When rhombohedral Ag3NbSeTe3 (R3m, #160) (Cm ordering, 50% unlike pairs) is calculated with DD-RSH-CAM, the calculated VBM–CBM gap is 2.02 eV.
We ran HSE on rhombohedral As2In5N2Sb (R3m, #160) (+2% uniaxial deformation along [0001]) and found that its calculated VBM–CBM gap is 0.00 eV.
We ran WC on cubic NiRu (Pm-3m, #221) (cell parameters taken from NiFe) and found that its calculated VBM–CBM gap is 0.00 eV.
Experiment gives unstrained Fe3Al (Fm-3m) a band gap of 0 eV (metallic, no gap). We ran GGA-PBEsol on cubic triiron aluminide (Fm-3m, #225) (-3.6% [111] uniaxial strain, lateral dimensions fixed) and found that its calculated VBM–CBM gap is 0.00 eV.
We ran r2SCAN-L on monoclinic O4TiV (C2/m, #12) and found that its calculated VBM–CBM gap is 0.47 eV.
We ran r2SCAN+D3(BJ) on Zr2NbSnS8 (P2/m) and found that its calculated VBM–CBM gap is 0.00 eV.
When tetragonal FLiPbSe (P4/nmm, #129) is calculated with WC, the calculated VBM–CBM gap is 1.32 eV.
When monoclinic Ge4In2Sr3 (C2/m, #12) (cell parameters taken from Ba3In2Ge4) is calculated with GGA-PBEsol, the calculated VBM–CBM gap is 0.00 eV.
We ran rSCAN on tetragonal AgMg3Y4 (P4/mmm, #123) and found that its calculated VBM–CBM gap is 0.00 eV.
We ran GGA-PBEsol on rhombohedral Be2MgS5Zn2 (R3m, #160) (R3m ordering, 40% unlike pairs) and found that its calculated VBM–CBM gap is 2.78 eV.
When PbSn4HgSe6 (P2/m) (+3% biaxial strain in the (010) plane) is calculated with HSE, the calculated VBM–CBM gap is 0.00 eV.
We ran DSH on monoclinic C7H3F2N (P21/m, #11) (at 2 GPa) and found that its calculated VBM–CBM gap is 5.91 eV.
When Sc3Mn2Ag (P4/mmm) is calculated with vdW-DF2, the calculated VBM–CBM gap is 0.00 eV.
We ran HISS on monoclinic CoMo4NiRu6 (Cm, #8) (-1.5% uniaxial deformation along [001]) and found that its calculated VBM–CBM gap is 0.00 eV.
We ran PBE0 on tetragonal Cu2NaTe4V (P-42m, #111) and found that its calculated VBM–CBM gap is 1.86 eV.
When triclinic C6H2B2Cl2O4 (P-1, #2) (at 2 GPa) is calculated with HSE06+D3, the calculated VBM–CBM gap is 4.30 eV.
We ran HSEsol on tetragonal Al4MoNiRu2 (P4mm, #99) and found that its calculated VBM–CBM gap is 0.00 eV.
We ran HSE06+D3(BJ) on C14H10N4O4 (P-1) and found that its calculated VBM–CBM gap is 4.21 eV.
When orthorhombic CoNi4Pd2 (Imm2, #44) (cell parameters taken from Fe2CoNi4) is calculated with HSE12s, the calculated VBM–CBM gap is 0.00 eV.
We ran vdW-DF2 on cubic BRh3Ta (Pm-3m, #221) and found that its calculated VBM–CBM gap is 0.00 eV.
We ran evGW0@PBEsol on Pb3MgS4 (Cmmm) and found that its calculated VBM–CBM gap is 0.76 eV.
When Si (diamond, Fd-3m) is measured, the band gap is 1.11 eV (298 K). When rhombohedral silicon (R-3m, #166) is calculated with HISS+SOC (remark: doubtful: it relaxed to a cell whose proportions differ from the given one's by over 8%), the calculated VBM–CBM gap is 0.00 eV.
When orthorhombic As4Pd4Y3 (Immm, #71) (cell parameters taken from Y3Co4As4) is calculated with HISS, the calculated VBM–CBM gap is 0.00 eV.
We ran SCC-DFTB+LJ (tight binding) on C28H22O2S4 (P21/c) (at 2 GPa) and found that its calculated VBM–CBM gap is 1.23 eV.